First-principles data

OFR2 predicts that Ti3W intermetallic [Amm2] has a formation enthalpy of 0.04 eV per atom.

GGA-PBEsol predicts that In2Al2PN3 [P3m1] has a formation enthalpy of -0.37 eV per atom.

PET-MAD-S 1.6 (machine-learned potential) gives GaAgSTe [I212121] a formation enthalpy of -0.47 eV per atom.

PBEsol+SOC predicts that InAgCsFrCl6 [F-43m] has a formation enthalpy of -1.44 eV per atom.